Compound, Symmetry, Theory, Cohesive energy by diffusion Monte Carlo [eV per atom], expt.
carbon dioxide, "P4_2/mnm, #136", diffusion Monte Carlo on cohesion (with LDA's fixed nodes), 5.73, -
Ca(ClO4)2, P-3, diffusion Monte Carlo on cohesion (with LDA's fixed nodes), 2.96, -
Li4O5Te, "I4/m, #87", diffusion Monte Carlo on cohesion (with LDA's fixed nodes), 4.07, -
Be8C3MgN2, "I-4m2, #119", diffusion Monte Carlo on cohesion (with LDA's fixed nodes), 4.91, -
Cs2BaBr4, I-42d, diffusion Monte Carlo on cohesion (with LDA's fixed nodes), 3.58, -
Li3C2Br, Cm, diffusion Monte Carlo on cohesion (with LDA's fixed nodes), 4.20, -
Al2As4Ca3, "Pnnm, #58", diffusion Monte Carlo on cohesion (with LDA's fixed nodes), 3.73, -
BaB5O7N, P21, diffusion Monte Carlo on cohesion (with LDA's fixed nodes), 6.67, -
B12C2Si, "Cm, #8", diffusion Monte Carlo on cohesion (with LDA's fixed nodes), 6.21, -
calcium magnesium silicide, "F-43m, #216", diffusion Monte Carlo on cohesion (with LDA's fixed nodes), 3.02, -
HScSe, "P-6m2, #187", diffusion Monte Carlo on cohesion (with LDA's fixed nodes), 4.34, -
rock-salt strontium telluride, -, diffusion Monte Carlo on cohesion (with LDA's fixed nodes), 4.08, cohesive energy 165 kcal/mol
β-trilithium arsenate, -, diffusion Monte Carlo on cohesion (with LDA's fixed nodes), 4.53, -
barium triselenide, "P-42_1m, #113", diffusion Monte Carlo on cohesion (with LDA's fixed nodes), 3.60, -
C3I2Sr3, "Cmcm, #63", diffusion Monte Carlo on cohesion (with LDA's fixed nodes), 4.67, -
BaKSb, "F-43m, #216", diffusion Monte Carlo on cohesion (with LDA's fixed nodes), 2.87, -